Computed values

an excess helium atom in a-Ti42Si8N50 (average over simulation cells) was studied in r2SCAN on a learned potential's geometries (remark: a learned potential made the glass), where its mean elementary jump distance along the easiest system-spanning path equals 2.0 Å.